Calculated properties

| Compound | System | Theory | Remark | ALD window lower temperature limit, 50–400 °C scan [°C] |
|---|---|---|---|---|
| thermal ALD of Ru on Ru(10-15) from Ru(EtCp)(dmpd), then O2, then H2 | doses: 10 Pa for 2 s then 100 Pa for 10 s then 100 Pa for 10 s, with 5 s purges, dmpd: 2,4-dimethylpentadienyl | a mean-field microkinetic model on optB88-vdW//rev-vdW-DF2 (worse than guessing on published processes) | this model missed its lab check; every site acts as a step edge in the model; the precursor already loosens a ligand as it lands; the model has no sink for the precursor's carbon, so any that stays limits growth; near this end, the cycles swing, perhaps falsely, and their mean is taken | 175 |